* an intermediate of the gas-phase silylation Rh(acac)(cod) + Si2H6 → Rh(SiH3)(cod) + SiH3OC(CH3)(CHC(CH3)(O)), singlet, whose only reacting bonds are the old Rh-O and the new Rh-Si; acac: acetylacetonate, cod: 1,5-cyclooctadiene: ωB97X-D3(BJ) r_Si–O (bond formed during the reaction) 2.72 angstrom, MBO(Si–O) for the bond formed during the reaction 0.03
* an isolated pair of neutral Ca and Cr atoms, lowest electronic state found, spin-unrestricted: scalar-relativistic r²SCAN number of excess majority-spin electrons at a distance of 0.2 Å 0.00, number of excess majority-spin electrons at a distance of 0.25 Å 0.00, number of excess majority-spin electrons at a distance of 0.3 Å 0.00, number of excess majority-spin electrons at a distance of 0.35 Å 0.00, number of excess majority-spin electrons at a distance of 0.4 Å 0.00, number of excess majority-spin electrons at a distance of 0.45 Å 0.00
* NiAl(110) (clean surface), reacted GeCl4 (split into Cl3Ge (on Al and Ni) and Cl (on Al and Ni)), θ = 1.08 nm⁻²: r²SCAN on r²SCAN+rVV10 geometries (remark: other products may be lower) WF after adsorption 5.13 eV
* antipolar Pbca HfO2 (100) slab in vacuum (6 cation layers), clean slab, indexed to a 10.0 × 5.2 × 5.0 Å bulk cell: HSE06 on r²SCAN+rVV10 geometries (remark: this method missed its lab check; the k-mesh can miss a band edge) IP (bulk VBM, average of both sides) 8.73 eV